Relaxed structures from a DFT study of P substituting for Co at the coincidence interface of Si-terminated CoSi2(111) with Ti(0001)

They can include metastable forms and reference structures, such as a clean host or a free molecule. Learned potentials proposed many of the starting structures, and made any amorphous part.

A slab (Co34PSi70Ti48, net moment 11.2 μB), relaxed in r2SCAN with the first 33 atoms held:
153
Lattice="9.3964 3.255 0 -7.5171 6.51 0 0 0 35.7" pbc="T T F"
Ti -2.58 3.977 13.349
Ti -0.26 5.552 13.349
Ti -2.784 6.773 13.349
Ti 3.94 2.814 13.506
Ti 2.346 4.963 13.506
Ti 5.004 5.27 13.506
Ti 0.183 2.941 13.698
Ti -5.062 4.899 13.698
Ti -0.744 8.462 13.698
Ti 1.878 1.007 14.305
Ti 7.6 4.387 14.305
Ti 1.812 7.653 14.305
Si -1.721 3.299 15.64
Si 1.962 3.299 15.58
Si 5.573 3.314 15.58
Si -3.801 6.369 15.64
Si 3.755 6.434 15.58
Si -0.102 6.635 15.64
Si 0.005 0.009 15.672
Co 3.778 2.088 16.165
Co -1.875 5.434 16.181
Co 1.797 5.467 16.165
Co 5.714 5.493 16.165
Co 0.105 2.149 16.272
Co -5.709 5.362 16.272
Co -0.02 8.791 16.272
Si 3.763 4.349 17.016
Si 1.924 1.046 17.115
Si -3.763 4.343 17.086
Si 0.015 4.344 17.086
Si 7.544 4.408 17.115
Si -1.876 7.615 17.086
Si 1.822 7.593 17.115
P -4.512 6.218 5.292
Ti 1.441 2.017 6.068
Ti 0.532 4.913 6.339
Ti 4.151 1.716 6.371
Ti -4.322 3.811 6.402
Ti 6.162 3.969 6.362
Ti 3.209 4.385 6.351
Ti -1.553 2.924 6.509
Ti -2.343 5.742 6.455
Ti 2.496 7.404 6.553
Ti -0.256 7.684 6.559
Ti 8.873 3.629 7.07
Ti -5.378 6.484 7.548
Ti 4.795 5.023 8.409
Ti 5.857 2.312 8.526
Ti 0.213 3.163 8.486
Ti 2.07 5.54 8.619
Ti 2.945 2.674 8.749
Ti -2.725 4.033 8.68
Ti -0.63 5.931 8.654
Ti 1.215 8.236 8.91
Ti 7.419 4.572 9.02
Ti 3.9 7.554 9.012
Ti -3.28 6.707 9.057
Ti 0.614 0.777 9.769
Ti 3.713 4.414 10.961
Ti 0.935 4.599 10.992
Ti 5.473 6.518 11.047
Ti 4.898 1.959 11.075
Ti -1.912 5.403 11.135
Ti -1.09 2.791 11.229
Ti -4.865 5.972 11.209
Ti -0.054 7.523 11.264
Ti 2.123 2.151 11.547
Ti 2.627 7.027 11.509
Ti 6.744 3.916 11.618
Ti 0.004 0.017 12.368
Si 3.771 2.168 18.546
Si -1.873 5.433 18.546
Si 1.872 5.434 18.545
Si 5.651 5.444 18.546
Si 0.03 2.182 18.591
Si -5.643 5.413 18.59
Si -0.006 8.709 18.591
Co -3.749 4.346 19.349
Co 3.763 4.348 19.281
Co -1.874 7.599 19.349
Co 1.906 1.088 19.362
Co 0.004 4.355 19.351
Co 7.519 4.371 19.361
Co 1.868 7.587 19.364
Si 0.006 0.007 20.115
Si -1.873 3.276 20.125
Si 1.891 3.267 20.114
Si 5.637 3.267 20.108
Si -3.742 6.509 20.124
Si -0.005 6.513 20.134
Si 3.764 6.509 20.113
Si 3.764 4.346 21.621
Si 1.888 1.092 21.661
Si -3.75 4.348 21.655
Si 0.006 4.357 21.659
Si 7.524 4.353 21.658
Si -1.876 7.606 21.655
Si 1.887 7.604 21.665
Co 0.006 0.011 22.411
Co -1.871 3.264 22.422
Co 1.885 3.265 22.416
Co 5.641 3.267 22.406
Co -3.753 6.515 22.417
Co 0.006 6.529 22.434
Co 3.769 6.508 22.416
Si 0.009 2.178 23.187
Si 3.763 2.178 23.171
Si -5.634 5.426 23.175
Si -1.873 5.435 23.178
Si 1.885 5.432 23.174
Si 5.644 5.431 23.184
Si 0.004 8.695 23.188
Si -1.865 3.271 24.709
Si 1.872 3.255 24.724
Si 5.633 3.265 24.699
Si -7.507 6.509 24.701
Si -3.752 6.517 24.717
Si 0.004 6.535 24.735
Si 3.78 6.508 24.725
Co -0.01 2.158 25.5
Co 3.766 2.179 25.474
Co -5.634 5.43 25.476
Co -1.874 5.431 25.481
Co 1.885 5.432 25.471
Co 5.671 5.426 25.5
Co -0.002 8.714 25.503
Si 1.895 1.09 26.25
Si 0.016 4.345 26.248
Si 3.761 4.355 26.246
Si 7.526 4.347 26.263
Si -3.759 4.354 26.252
Si -1.877 7.594 26.252
Si 1.88 7.593 26.251
Si -0.022 2.141 27.782
Si 3.752 2.171 27.768
Si -5.622 5.422 27.769
Si -1.87 5.444 27.772
Si 1.886 5.43 27.775
Si 5.688 5.424 27.782
Si -0.007 8.733 27.787
Co 1.861 1.107 28.546
Co -3.754 4.316 28.547
Co 0.022 4.279 28.542
Co 3.815 4.392 28.54
Co -1.847 7.613 28.546
Co 1.822 7.618 28.544
Si 5.534 3.199 29.2
Si 1.956 3.291 29.179
Si -1.87 3.386 29.201
Si -7.403 6.449 29.201
Si -0.003 6.44 29.18
Si -3.754 6.516 29.188
Si 3.705 6.562 29.181
